{"formula": "molybdenum phosphide", "sg": "P6̄m2, #187", "case": "one O atom captured by the P monovacancy, O neighboring 3 Mo, incl. P vacancy formation, μ_O from O₂(g), μ_P from pure P", "xc": "r2SCAN+rVV10 on rescaled r2SCAN geometries", "remark": "not checked against measurements", "solution energy (without zero-point energy) [eV]": 0.68, "solution energy (with zero-point energy from r2SCAN) [eV]": 0.71}
{"formula": "interstitial W in amorphous SiO₂", "case": "in charge state +2, EF = (E_VBM + E_CBM)/2, averaged over the most favourable site per cell", "xc": "DD-PBE0 on r2SCAN geometries", "remark": "not checked against measurements; a learned potential made the glass; this method may prefer other sites", "solution energy (against a free W atom) [eV]": -1.94}